First-principles data

formula, space group, theory, result
TlAsTeO6, P312, HSE, calculated direct gap Eg^dir 3.47 eV; calculated Eg (with SOC) 3.20 eV; calculated SOC-corrected minimum direct gap 3.44 eV
La6GaSn, "P4/mmm, #123", r²SCAN, electric field gradient Vzz at Ga -0.87 ×10²¹ V/m²; Ga quadrupolar asymmetry parameter ηQ 0.00; unsigned quadrupole coupling constant (QCC) of Ga 3.60 MHz; highest pure quadrupole resonance frequency of gallium 1.80 MHz; electric field gradient Vzz at Sn 1.15 ×10²¹ V/m²; Sn quadrupolar asymmetry parameter ηQ 0.00